Calculations on TiS2 [Fd-3m] (on the lattice of MnS2) with PBEsol yield a computed electronic band gap of 0.00 eV. Measurements on unstrained TiS2 (P-3m1) find a band gap of 0.2 eV (approximate, degenerate semiconductor).
With HSE06@PBE, we obtain for Al3AsSb2 [P-4m2] (+2.25% uniaxial strain along [001]) a computed electronic band gap of 1.34 eV.
With PBE+D3(BJ), we obtain for AgLaSeTe [R3m] (at 1 GPa) (remark: doubtful: the cells may differ in a second way, such as a distortion that only some of them made, so their differences needn't come from the stated change) a computed electronic band gap of 1.01 eV.
With HSE06@PBE, we obtain for rocksalt CsCl [Fm-3m] (at 1.5 GPa) a computed electronic band gap of 6.42 eV. As measured, CsCl (Pm-3m) at ambient pressure has a band gap of 8.3 eV.
Calculations on AlPtCoTi [P4mm] with PBEsol yield a computed electronic band gap of 0.00 eV.
Calculations on Pb2SnTiO6 [Fm-3m] with PBEsol yield a computed electronic band gap of 2.59 eV.
With r2SCANh, we obtain for BaCaZr2O6 [I-42m] a computed electronic band gap of 5.15 eV.
Calculations on Ge2SiN4 [Cc] with HSE06@PBE yield a computed electronic band gap of 3.79 eV.
With PBEsol, we obtain for SbInNi2O6 [R3] (remark: doubtful: the gap is so narrow that the bands may be crossed or inverted) a computed electronic band gap of 0.14 eV.
Calculations on TiTa5C6 [C2/m] (-2.4% biaxial strain in the (001) plane) with PBE yield a computed electronic band gap of 0.00 eV.
With LDA, we obtain for CdPbSSe [R3m] (+1% uniaxial strain along [0001]) a computed electronic band gap of 0.45 eV.
With HSE06, we obtain for rhombohedral CrLaO3 a computed electronic band gap of 4.40 eV. As measured, CrLaO3 (orthorhombic, Pnma) has an optical gap of 3.4 eV (optical measurement).